amorphous InGaZnO4 (quenching rate = 270 K/ps) with one O atom replaced by F, O site originally coordinated by Ga (1.82 Å) and two In (2.13 and 2.18 Å) / HISS (remark: a learned potential made the glass; not checked against measurements; one site in one model) / energy of the oxygen vacancy filling reaction with half a molecule of F2 (defect charge 0 unfilled and +1 filled, Fermi level at the conduction band minimum, negative if favoured): -4.43 eV / energy of the oxygen vacancy filling reaction with half a molecule of F2 (defect charge +2 unfilled and +1 filled, Fermi level at the conduction band minimum, negative if favoured): -5.37 eV